* Tl2CdF4 (C2/m): r2SCAN meta-GGA net spin moment 0.00 μB per atom
* CsLiH₂ (#129): DFT (PBE) net spin moment 0.00 μB per atom
* Nd₂Pt₂Pb (#127): DFT (PBE) (remark: 4f moments left out) net spin moment 0.00 μB per atom
* Na4AuB3O6 (Im-3m): DFT (PBE) net spin moment 0.00 μB per atom
* CsIr2Ge2 (I4/mmm): r2SCAN meta-GGA net spin moment 0.00 μB per atom
* Li₂PaSe₃ (#71): r2SCAN+rVV10 net spin moment 0.00 μB per atom
* CeBC₈ (#12): DFT (PBE) net spin moment 0.00 μB per atom
* NiFe(CN)₄ (#65): r2SCAN meta-GGA (remark: the magnetic order is undecided) net spin moment 0.20 μB per atom
* zirconium trifluoride (#193): r2SCAN+rVV10 net spin moment 0.00 μB per atom
* Cs₂Pt₄Cd₃ (#72): r2SCAN meta-GGA net spin moment 0.00 μB per atom
* Cs2CaTe2 (Cmc21): DFT (PBE) net spin moment 0.00 μB per atom
* Mg6BiSb3 (P3m1): r2SCAN+rVV10 net spin moment 0.00 μB per atom
* cyanogen chloride (#164): r2SCAN+D4 net spin moment 0.00 μB per atom
* FeReF7 (P1): r2SCAN+U net spin moment 0.00 μB per atom
* LiZnAuO2 (R3m): r2SCAN+rVV10 net spin moment 0.00 μB per atom
* Hf₂TcIr (#225): r2SCAN meta-GGA net spin moment 0.00 μB per atom
* KCo₄O₈ (#2): r2SCAN meta-GGA (remark: the magnetic order is undecided) net spin moment 0.00 μB per atom
* SrGeN₂ (#33): r2SCAN meta-GGA net spin moment 0.00 μB per atom
* KSnS₃ (#2): r2SCAN+rVV10 net spin moment 0.00 μB per atom
* LuOI (R-3m): HSE06 hybrid DFT net spin moment 0.00 μB per atom
* Pa2RuSb4 (P-4m2): DFT (PBE) net spin moment 0.00 μB per atom
* Sn2SbSe2I3 (Cmcm): r2SCAN+rVV10 net spin moment 0.00 μB per atom
* BaLa₂S₄ (#12): r2SCAN+rVV10 net spin moment 0.00 μB per atom
* Na₂AuP (#63): DFT (PBE) net spin moment 0.00 μB per atom
* Cs₂NaCrF₅ (#123): r2SCAN meta-GGA net spin moment 0.00 μB per atom
* UNpO₆ (#225): r2SCAN meta-GGA (remark: the magnetic order is undecided) net spin moment 0.12 μB per atom
* NaMoTe₂ (#166): r2SCAN meta-GGA net spin moment 0.00 μB per atom
* Rb₂MgZnBr₆ (#83): DFT (PBEsol) net spin moment 0.00 μB per atom
* trithiazyl trifluoride (#148): r2SCAN+D4 net spin moment 0.00 μB per atom
* CuHf₃Se₆ (#162): r2SCAN meta-GGA net spin moment 0.00 μB per atom
* monoclinic Cr₃S₄: r2SCAN+rVV10 net spin moment 0.57 μB per atom
* Sr3PbH2 (Cmcm): r2SCANh net spin moment 0.00 μB per atom